formula	symmetry	functional	result
rhombohedral K2Sn(BO3)2	R-3m, #166	r2SCAN shifted to the HSE06 gap	threshold energy for direct absorption of 1 per micrometer 5.80 eV; computed E_onset − E_g 1.49 eV; threshold energy for direct absorption of 10 per micrometer 6.74 eV; direct absorption coefficient at 589 nm 0.00 per μm; photovoltaic efficiency limit of a 0.5 μm film from direct optical transitions 0.0 %
orthorhombic Rb3UO4	Cmmm, #65	r2SCAN+U	volume per atom 20.0 Å³/atom
orthorhombic Mg2InVN4	Pmn21, #31	DFT-r2SCAN	V_zz(Mg) 0.50 ×10²¹ V/m²; asymmetry parameter of the electric field gradient at Mg 0.98; absolute value of the nuclear quadrupole coupling constant of magnesium 2.42 MHz; frequency of the uppermost Mg NQR line 0.642 MHz; V_zz(In) -3.43 ×10²¹ V/m²; asymmetry parameter of the electric field gradient at In 0.91
tetragonal ordered YRh2Ga1.5Al0.5	P-4m2, #115	DFT-r2SCAN	reflectance at 450 nm 57 %; reflectance at 550 nm 53 %; reflectance at 633 nm 55 %; reflectance at 650 nm 57 %
tetragonal Ga2GeTe4	I-42m, #121	r2SCAN+rVV10	V_zz(Ga) 0.53 ×10²¹ V/m²; asymmetry parameter of the electric field gradient at Ga 0.00; absolute value of the nuclear quadrupole coupling constant of gallium 2.20 MHz; frequency of the uppermost Ga NQR line 1.10 MHz; V_zz(Ge) -1.74 ×10²¹ V/m²; asymmetry parameter of the electric field gradient at Ge 0.00
monoclinic YNiCu11	C2/m, #12	DFT-r2SCAN	d_NN(Cu–Cu) 2.39 angstrom; shortest Ni–Cu distance 2.39 angstrom; shortest Y–Cu distance 2.96 angstrom
monoclinic Sr3In2P4	C2/c, #15	DFT-HSE06	computed direct gap E_g^dir 1.82 eV; computed energy gap including spin-orbit interaction 1.81 eV
monoclinic KPaTe2Cl	P21/m, #11	DFT-HSE06	computed energy gap 2.25 eV